First-principles data

RPBE//r2SCAN+rVV10 predicts that a rearranged form of fluorinated wurtzite ZnO(10-10), with F, after adsorbing 1.5 HF per nm² (1.34 nm² cell) (remark: a rebuilt layer, which a real surface needn't reach) has a change in the vacuum level from the unmodified surface, with potentials aligned deep in the slab of -0.26 eV.

RPBE//r2SCAN+rVV10 gives α-cristobalite SiO2(101) with 4.9 single silanols per nm², after adsorbing 3.7 HF per nm² (1.63 nm² cell) a change in the vacuum level from the unmodified surface, with potentials aligned deep in the slab of 0.55 eV.

HSE06//r2SCAN+rVV10 predicts that a slab of GaN(0001) passivated with OH on ¾ of its uppermost Ga atoms and H2O on the remaining ¼, after one-for-one replacement of OH by Br to a coverage of 1.0 Br/nm² (1.05 nm² cell) (remark: the polar slab has an unscreened field; the starting surface has a lower form) has a change in the vacuum level from the unmodified surface, with potentials aligned deep in the slab of 0.11 eV.

HSE06//r2SCAN+rVV10 predicts that AlN(10-10), with one NH2 on each top Al and one H on each top N, after adsorbing 8.6 HCl per nm² (0.93 nm² cell) has a change in the vacuum level from the unmodified surface, with potentials aligned deep in the slab of 1.91 eV.